Calculated properties

PET-OMat-S (machine-learned potential) run on Sr2FeVO6 [P4/mmm, No. 123] (remark: without LO-TO splitting) finished: top zone-centre optical mode = 628 cm-1